DFT results

formula; symmetry; functional; remark; net magnetic moment μ [μB per atom]
FMn₂N; R3̄m; revPBE; not the ground state; 1.02